| Formula | Symmetry | Functional | Real part of the dielectric constant at a wavelength of 633 nm | Dielectric loss factor ε″ at 633 nm wavelength |
|---|---|---|---|---|
| Y₆SnAs₂Se₃ | #12 | r2SCAN+rVV10 | 5.0 | 7.1 |
| CsKHg₂Sb₂ | #164 | r2SCAN+rVV10 | 13 | 8.8 |